Simulation summary

Q: What does r2SCAN+rVV10 give for a free-standing (101) film of 7 cation layers cut from rutile (P42/mnm) TiO2 (bare) (remark: not checked against measurements)?
A: The average bond distance in metal layer 1 counting inward from the surface (mean of top and bottom) is 1.878 Å, the average bond distance in metal layer 2 counting inward from the surface (mean of top and bottom) is 1.945 Å, the average bond distance in metal layer 3 counting inward from the surface (mean of top and bottom) is 1.953 Å and the average bond distance in metal layer 4 counting inward from the surface (mean of top and bottom) is 1.951 Å.

Task: estimate the r2SCAN+rVV10 result for a Cl atom (bonded to Si of the surface; one of 2 alike) of reacted GeCl4 (split into Cl2Ge (on Si) and 2 × Cl (on Si)) on bare Si(100) p(2×2) surface with tilted dimers (surface coverage 0.85 nm⁻²) (remark: other products may be lower).
Answer: bond length between adsorbate Cl and surface Si 2.08 Å and vertical position with respect to the top non-H surface atom prior to adsorption 1.7 Å

Q: What does PBEsol on r2SCAN geometries give for a single interstitial Re atom in a-Ta2N (starting positions at the largest voids, after relaxation, mean over sites) (remark: not checked against measurements; a learned potential made the glass)?
A: The solution energy referenced to bulk Re is 0.39 eV.

Q: What does transition-state theory on r2SCAN+rVV10 give for the reaction Mo(MeCp)(CO)2(NO) → Mo(MeCp)(CO)(NO)* + CO* (Mo(MeCp)(CO)2(NO) = dicarbonyl(methylcyclopentadienyl)(nitrosyl)molybdenum) at a full inhibitor layer of (dimethylamino)trimethylsilane (bound by SiMe3(NMe2) → SiC5H14N* + ½ H2; 2.0 per nm²) on pristine W(110) (10 Pa gas pressure, 1.48 nm² cell) (remark: not checked against measurements; from a constrained structure, not a true saddle; other bonds change too; the inhibitors move aside, over an unknown barrier; the top may be a constrained point on the way into the layer; with estimated vibrations)?
A: The log10 of the net turnover frequency in s⁻¹ at 150 °C, neglecting competing reactions is -2.4, the log10 of the net turnover frequency in s⁻¹ at 250 °C, neglecting competing reactions is -2.3 and the log10 of the net turnover frequency in s⁻¹ at 350 °C, neglecting competing reactions is -2.2.

Q: What does BEEF-vdW on rev-vdW-DF2 geometries give for an ordered monolayer of the silanetriol C10H7F17O3Si (O-H* + R-Si(OH)3 → O-Si(OH)2R* + H2O, R = 1H,1H,2H,2H-perfluorodecyl) on hydroxylated α-Al2O3(0001) slab with 15.3 bridging OH per nm² of surface (remark: not checked against measurements; the silanes aren't cross-linked; a small difference, which magnifies errors)?
A: The reaction energy per additional molecule as coverage goes from 2.56 to 3.41 nm⁻² (negative if favourable) is -0.7 eV.

Task: estimate the r2SCAN+rVV10 result for MoCl5 on the bare iridium (111) surface (non-dissociative adsorption, θ = 0.98 nm⁻²).
Answer: shortest Mo-Ir bond length between adsorbate and surface 2.50 Å, shortest Cl-Ir bond length between adsorbate and surface 2.38 Å and largest adsorption-induced change in Mo-Cl bond length 0.350 Å

Task: estimate the ωB97X-D3(BJ) result for gaseous MeCp⁻ (singlet, anion of: methylcyclopentadienyl radical).
Answer: stockholder (Hirshfeld) charge on the CH3 group -0.07 e, Hirshfeld charge on the C atom not bonded to H -0.15 e and Hirshfeld partial charge of each CH moiety -0.19 e

Q: What does r2SCAN-D4//ωB97X-D3(BJ) give for the post-reaction complex of the abstraction TiI4 + SiH3 → TiI3 + SiH3I in the gas phase (S = 1/2) (remark: not checked against measurements)?
A: The ΔH(298 K) relative to separated reactants is -81.7 kJ/mol.

Task: estimate the optB88-vdW//r2SCAN+rVV10 result for the reaction MoCl5 → MoCl4* + Cl* at a full inhibitor layer of aniline (bound by aniline → C6H6N* + H*; 1.4 per nm²) on dried amorphous SiO2, with strained, exposed Si and 1.4 free OH per nm² (1.45 nm² cell) (remark: not checked against measurements; one patch of a glass that a learned potential made; the slab has a lower form).
Answer: TS energy relative to separated reactants 0.16 eV, surface reaction barrier starting from the adsorbed state 1.38 eV and reaction energy with the products still adsorbed, referenced to the separated reactants -0.99 eV

Task: estimate the B2GP-PLYP-D3(BJ)//ωB97X-D3(BJ) result for the gas-phase dipolar dissociation e⁻ + Cr(CO)6 → Cr(CO)5⁻ + CO⁺ + e⁻ (remark: not checked against measurements; spin-contaminated).
Answer: thermochemical onset at 0 K 14.28 eV

Task: estimate the r2SCAN result for an O atom (neighbours Zn at 1.88 Å (which has 4 O), Zn at 1.91 Å (4 O), In at 2.14 Å (6 O)) in a-In–Ga–Zn–O with cation ratio In:Ga:Zn = 3:1:2 (pristine, quenched model 2) (remark: not checked against measurements; a learned potential made the glass).
Answer: O 1s XPS binding energy shift (initial-state approximation) referenced to the mean of all O sites in the defect-free film -0.16 eV

Q: What does r2SCAN+rVV10 give for Mn adatom on free-standing O-doped 1H-MoTe2 monolayer (one upper-face Te replaced by O) (initial adsorption site, atom arriving from below)?
A: The Mn Bader charge is 0.62 e, the Hirshfeld magnetic moment of Mn is 5.30 μB, the N↑ − N↓ is 7 μB and the distance of closest approach between Mn and Te atoms is 2.78 Å.

Task: estimate the r2SCAN+rVV10 result for a pseudomorphic Au film on Rh(110) (2 atomic layers thick) (remark: the slab's magnetism may be an artefact).
Answer: WF 5.06 eV, shortest bond from the contact layer to a substrate Rh atom 2.81 Å, Bader atomic charge averaged over the first layer -0.08 e, top-layer spin magnetic moment per atom (Hirshfeld, absolute value) 0.00 μB and top-layer εd relative to EF -3.51 eV

Task: estimate the transition-state theory with Eckart tunneling on r2SCAN-D4//ωB97X-D3(BJ) result for the gas-phase reaction SiCl3(CH2CH2CH3) + Si(OOH)(OSiH3)3 → Si(OSiH3)3(OOSiCl2(CH2CH2CH3)) + HCl (second reactant: a molecular model of a hydroperoxide; surface modeled: silica) (remark: not checked against measurements).
Answer: log₁₀ of the rate coefficient in cm³ molecule⁻¹ s⁻¹ at 100 °C in the high-pressure limit -28.1, log₁₀ of the rate coefficient in cm³ molecule⁻¹ s⁻¹ at 200 °C in the high-pressure limit -25.9, log₁₀ of the rate coefficient in cm³ molecule⁻¹ s⁻¹ at 300 °C in the high-pressure limit -24.4 and log₁₀ of the rate coefficient in cm³ molecule⁻¹ s⁻¹ at 400 °C in the high-pressure limit -23.4

Task: estimate the harmonic transition-state theory on rev-vdW-DF2 result for the reaction CH3C(CH)OH* → CH3C(C)OH* + H* on Ru(0001) (remark: this method missed its lab check on barriers).
Answer: log10 of the rate constant of the forward reaction in s⁻¹ at 200 °C 12.3, log10 of the rate constant of the forward reaction in s⁻¹ at 300 °C 12.6, log10 of the rate constant of the forward reaction in s⁻¹ at 400 °C 12.8 and common logarithm of the rate constant of the back reaction in s⁻¹ per site, at 300 °C and unit coverages 7.0

Q: What does r2SCAN give for HgMg3 in P63/mmc (crystal structure from r2SCAN)?
A: The mean Fermi velocity vF is 8.78 ×10⁵ m/s.

Q: What does r2SCAN with half a core hole give for an O atom (neighbours Ga at 1.82 Å (which has 4 O), Zn at 1.85 Å (4 O), In at 2.22 Å (4 O); 3.37 Å from the defect) at an O vacancy (charge 0; the missing O was bonded to 3 In and 1 Ga; nearest metals Ga at 1.5 Å, In at 1.8 Å, In at 2.3 Å, In at 2.8 Å and In at 3.8 Å) in a-In–Ga–Zn–O with cation ratio In:Ga:Zn = 4:1:1 (broadened by 1 eV, energy scale aligned to the experimental peak of ZnO) (remark: not checked against measurements; a learned potential made the glass)?
A: The σ_peak (O K-edge absorption, 1st of 3 peaks) is 0.91 Mb, the O K-edge XAS intensity at the top of peak 2 of 3 (as a cross section) is 0.97 Mb and the σ_peak (O K-edge XAS, peak 3 of 3) is 0.58 Mb.

Task: estimate the rev-vdW-DF2 result for an ordered monolayer of the thiol C12H26S (R-SH → RS* + ½ H2, R = dodecyl) on clean molybdenum (110) surface (4.77 molecules per square nanometre, with 1 in the computational cell) (remark: this kind of calculation missed its lab check).
Answer: film thickness from the topmost atom of the uncoated substrate to the topmost atom of the monolayer, ignoring hydrogen 14.8 Å

Task: estimate the PBEsol ΔSCF on r2SCAN+rVV10 geometries result for a surface Zr atom (bonded to 6 O, and to N of the adsorbate; 1.0 Å below the adsorbate-free surface's top heavy atom; one of 3 alike) beside the adsorbed product of the step Hf(NEtMe)4 → Hf(NEtMe)3* + NEtMe* on clean m-ZrO2(-111) (surface coverage 0.75 nm⁻²) (remark: its lab check passed, but had no case like this; its calibration, in a metal, may not carry over; the product may have lower forms; less sure for a transition metal in a compound).
Answer: Zr 3d5/2 binding energy (referenced to the vacuum level of the adsorbate-free surface, calibrated to one measured line) 186.33 eV

Q: What does PBE0-D3(BJ)//ωB97X-D3(BJ) give for the gas-phase ion-pair formation e⁻ + IrO4 → IrO3⁺ + O⁻ + e⁻ (remark: not checked against measurements)?
A: The thermochemical onset at 0 K is 11.66 eV.

Q: What does optB88-vdW//r2SCAN+rVV10 give for the reaction HfCp(NMe2)3 → C11H22HfN3* + H* (by C-H scission; HfCp(NMe2)3 = (cyclopentadienyl)tris(dimethylamido)hafnium) at a full inhibitor layer of methanesulfonic acid (bound by MeSO3H → CH3SO3* + ½ H2; 5.4 per nm²), less one molecule per cell, on pristine Cu(111) (surface cell area 1.48 nm²) (remark: not checked against measurements; the inhibitors move aside, over an unknown barrier; the reference layer relaxed to a lower form)?
A: The reaction energy with the products still adsorbed, referenced to the separated reactants is -1.31 eV.

Task: estimate the r2SCAN ΔSCF on r2SCAN+rVV10 geometries result for an N atom (bonded to 2 C, and to Hf of the surface) of intact adsorbed pyridine on clean m-HfO2(001) (surface coverage 0.95 nm⁻²) (remark: not checked against measurements; the surface is metastable, as it has a lower form; a bond of the surface opens).
Answer: core-level N 1s binding-energy shift (relative to N bonded to 2 C in gaseous pyridine) 1.20 eV, initial-state part of the N 1s shift (relative to N bonded to 2 C in gaseous pyridine) 2.64 eV and final-state (screening) part of the N 1s shift (relative to N bonded to 2 C in gaseous pyridine) -1.44 eV

Q: What does r2SCAN give for interstitial H in amorphous In-Ga-Zn oxide (In:Ga:Zn = 3:2:1) (174-atom sample no. 6) (remark: a learned potential made the glass; not checked against measurements)?
A: The arithmetic mean of the energies at all O sites, relative to the lowest-energy form found, at charge +1 is 0.79 eV and the std. dev. of E over all O sites, charge state +1 is 0.38 eV.

Task: estimate the rev-vdW-DF2 result for Al(CH3)2Cl adsorbed on Al-terminated γ-TiAl(110) (remark: this method missed its lab check).
Answer: energy of adsorption (negative = exothermic) -1.30 eV and formation energy ΔEf with respect to solid aluminum and gaseous CH4, HCl and H2 -1.16 eV